First-principles data

CCSD(T) with measured sublimation enthalpies and rev-vdW-DF2's formation energy of the solid predicts that the reaction 2 NiCp(NO)(g) + 3/2 [AlCl3]2(g) + 15/2 H2(g) → Ni2Al3(s) + 2 CpH(g) + N2(g) + 9 HCl(g) + 2 H2O(g) has a reaction enthalpy at 298 K of 3.00 eV.
ωB97M(2) with measured sublimation enthalpies and rev-vdW-DF2's formation energy of the solid predicts that the reaction of Ni(PF3)4(g) with 2 SiH2I2(g) to give NiSi(s), SiI4(g), 4 PF3(g) and 2 H2(g) (remark: the same calculation in ωB97M-V missed its lab check) has a reaction enthalpy at 298 K of 2.56 eV.
CCSD(T) with measured sublimation enthalpies gives the reaction Mo(CH2CHCH2)Cp(CO)2(g) + 7 O2(g) → Mo(s) + 6 CO2(g) + 4 CO(g) + 5 H2(g) a reaction enthalpy at 298 K of -27.49 eV.
ωB97M-V with measured sublimation enthalpies and rev-vdW-DF2's formation energy of the solid gives the reaction Ti(C6H6)2(g) + 2 SiH4(g) → TiSi2(s) + C6H6(g) + 3 C2H4(g) + H2(g) (remark: this method missed its lab check) a reaction enthalpy at 298 K of -2.09 eV.
ωB97M-V with measured sublimation enthalpies gives the reaction Ru(chd)(CO)3(g) + 1/2 O2(g) → Ru(s) + C6H6(g) + 3 CO(g) + H2O(g) (chd: 1,3-cyclohexadiene) (remark: this method missed its lab check) a reaction enthalpy at 298 K of -1.45 eV.
ωB97M(2) with measured sublimation enthalpies and rev-vdW-DF2's formation energy of the solid predicts that the reaction 9 Cu(dmap)2(g) + 15 [AlH(CH3)2]2(g) → Cu9Al4(s) + 18 Al(dmap)(CH3)2(g) + 8 Al(CH3)3(g) + 15 H2(g) (dmap: 1-dimethylamino-2-propoxide) (remark: the same calculation in ωB97M-V missed its lab check) has a reaction enthalpy at 298 K of -36.47 eV.
ωB97M-V with measured sublimation enthalpies predicts that the reaction Ni(Me-amd)2(g) + 4 H2O2(g) → Ni(s) + 4 CO2(g) + 4 HCN(g) + 11 H2(g) (Me-amd: N,N'-dimethylacetamidinate) (remark: this method missed its lab check) has a reaction enthalpy at 298 K of -6.10 eV.
CCSD(T) with measured sublimation enthalpies gives the process that consumes Ti(C6H6)2(g) and 18 H2(g) and evolves 12 CH4(g) per atom of solid titanium deposited a reaction enthalpy at 298 K of -11.01 eV.
ωB97M(2) with measured sublimation enthalpies gives the reaction 1/2 Al(C2H5)3(g) + 1/2 [Cu(Me-amd)]2(g) → Cu(s) + 1/2 Al(Me-amd)(C2H5)2(g) + 1/2 HMe-amd(g) + 1/2 C2H4(g) (HMe-amd: N,N'-dimethylacetamidine, Me-amd: N,N'-dimethylacetamidinate) (remark: the same calculation in ωB97M-V missed its lab check) a reaction enthalpy at 298 K of -0.59 eV.
CCSD(T) with measured sublimation enthalpies predicts that the reaction 2 Zn(C2H5)2(g) + WO2Cl2(g) → W(s) + 2 Zn(C2H5)Cl(g) + C2H4(g) + 2 CO(g) + 3 H2(g) has a reaction enthalpy at 298 K of 2.12 eV.
CCSD(T) with measured sublimation enthalpies and rev-vdW-DF2's formation energy of the solid predicts that the reaction Cu(hfac)(vtms)(g) + 2 Al(CH3)3(g) → CuAl(s) + Al(hfac)(CH3)2(g) + vtms(g) + 1/2 CH3CCH(g) + 5/2 CH4(g) (hfac: hexafluoroacetylacetonate, vtms: vinyltrimethylsilane, SiC5H12) has a reaction enthalpy at 298 K of -2.29 eV.
CCSD(T) with measured sublimation enthalpies predicts that the reaction Rh(MeCp)(chd)(g) + 53/2 N2O(g) → Rh(s) + 12 CO2(g) + 5 H2(g) + 53/2 N2(g) + 5/2 H2O(g) (chd: 1,3-cyclohexadiene) has a reaction enthalpy at 298 K of -80.78 eV.
CCSD(T) with measured sublimation enthalpies and rev-vdW-DF2's formation energy of the solid gives the reaction Ni(dmap)2(g) + 3 SiH2Cl2(g) → NiSi2(s) + CH3N(CH3)CH2C(CH3)O(g) + CH3CHCH2(g) + CH3NCH2(g) + SiCl2(g) + H2(g) + 4 HCl(g) + H2O(g) (dmap: 1-dimethylamino-2-propoxide) a reaction enthalpy at 298 K of 4.89 eV.
ωB97M(2) with measured sublimation enthalpies and rev-vdW-DF2's formation energy of the solid predicts that the reaction Ni(iPr-amd)2(g) + AlI3(g) → NiAl(s) + HiPr-amd(g) + CH3CHCH2(g) + 2/3 CH3CCH(g) + CH3CN(g) + HCN(g) + 5/3 H2(g) + 3/2 I2(g) (HiPr-amd: N,N'-diisopropylacetamidine, iPr-amd: N,N'-diisopropylacetamidinate) (remark: the same calculation in ωB97M-V missed its lab check) has a reaction enthalpy at 298 K of 5.54 eV.
ωB97M-V with measured sublimation enthalpies gives the reaction Ir(hfac)(CO)2(g) + 15/4 O2(g) → Ir(s) + 3 CF2O(g) + 4 CO2(g) + 1/2 H2O(g) (hfac: hexafluoroacetylacetonate) (remark: this method missed its lab check) a reaction enthalpy at 298 K of -16.71 eV.
CCSD(T) with measured sublimation enthalpies and rev-vdW-DF2's formation energy of the solid gives the deposition of one formula unit of solid RuAl from one RuF5(g) and 4/3 Al(CH3)3(g), releasing 1/3 AlF3(g) and 4 CH3F(g) a reaction enthalpy at 298 K of -6.39 eV.
ωB97M(2) with measured sublimation enthalpies predicts that the reaction CoCp2(g) + 10 HCOOH(g) → Co(s) + 20 CO(g) + 15 H2(g) (remark: the same calculation in ωB97M-V missed its lab check) has a reaction enthalpy at 298 K of 14.72 eV.
ωB97M-V with measured sublimation enthalpies and rev-vdW-DF2's formation energy of the solid predicts that the reaction 2 Ni(dmap)2(g) + SiHCl3(g) + H2(g) → Ni2Si(s) + 2 Hdmap(g) + 2 CH3N(CH3)CH2C(CH3)O(g) + 3 HCl(g) (Hdmap: 1-dimethylamino-2-propanol, dmap: 1-dimethylamino-2-propoxide) (remark: this method missed its lab check) has a reaction enthalpy at 298 K of 0.45 eV.
CCSD(T) with measured sublimation enthalpies and rev-vdW-DF2's formation energy of the solid predicts that the reaction Ni(CH2CHCH2)Cp(g) + 7/2 AlH3(N(CH3)3)(g) → NiAl3(s) + 1/2 AlCp(g) + 1/2 CpH(g) + 7/2 N(CH3)3(g) + C2H4(g) + 7/2 H2(g) + CH4(g) has a reaction enthalpy at 298 K of -1.83 eV.
ωB97M(2) with measured sublimation enthalpies and rev-vdW-DF2's formation energy of the solid predicts that the reaction of gaseous MoF6 with 14/3 equivalents of gaseous SiH3Cl to give solid MoSi2, 7/6 SiCl4(g), 3/2 SiF4(g) and 7 H2(g) (remark: the same calculation in ωB97M-V missed its lab check) has a reaction enthalpy at 298 K of -10.19 eV.
ωB97M-V with measured sublimation enthalpies and rev-vdW-DF2's formation energy of the solid gives the reaction Ti(CH3CH(CH3)O)4(g) + Al(C2H5)3(g) → TiAl(s) + 15/4 CH3CH(CH3)OH(g) + 1/4 CH3CHCH2(g) + 23/8 C2H4(g) + 1/4 CO(g) (remark: this method missed its lab check) a reaction enthalpy at 298 K of 5.70 eV.
ωB97M-V with measured sublimation enthalpies predicts that the reaction Pt(acac)2(g) + 3/2 SiH4(g) → Pt(s) + 3/2 SiH3OC(CH3)(CHC(CH3)(O))(g) + 1/2 CH3C(CH2)OH(g) + 1/4 C2H4(g) + 1/2 HCHO(g) (acac: acetylacetonate) (remark: this method missed its lab check) has a reaction enthalpy at 298 K of -1.77 eV.
CCSD(T) with measured sublimation enthalpies and rev-vdW-DF2's formation energy of the solid predicts that the reaction 3 Ni(tmeda)Cl2(g) + 1/2 [AlCl3]2(g) + 9/2 H2(g) → Ni3Al(s) + 3 tmeda(g) + 9 HCl(g) (tmeda: tetramethylethylenediamine) has a reaction enthalpy at 298 K of 6.50 eV.
ωB97M-V with measured sublimation enthalpies and rev-vdW-DF2's formation energy of the solid predicts that the reaction CoH(PF3)4(g) + Si2Cl6(g) + 5/2 H2(g) → CoSi2(s) + 4 PF3(g) + 6 HCl(g) (remark: this method missed its lab check) has a reaction enthalpy at 298 K of 3.77 eV.